{"compound": "YbRu2P2", "space_group": "I4/mmm", "method": "r2SCAN meta-GGA", "reflectance trough wavelength [nm]": 690, "reflectance at the dip minimum [%]": 40}
{"compound": "TiFeAs", "space_group": "P4/nmm", "method": "r2SCAN meta-GGA", "plasma frequency [eV]": 1.32, "root mean square (RMS) electron velocity on the Fermi surface [×10⁵ m/s]": 2.07, "ρ·λ [×10⁻¹⁶ Ω m²]": 62.3, "ωp,min [eV]": 1.01, "largest principal plasma frequency [eV]": 1.45, "electrical resistivity times electron mean free path (ρ·λ) for transport along the best axis [×10⁻¹⁶ Ω m²]": 54.4}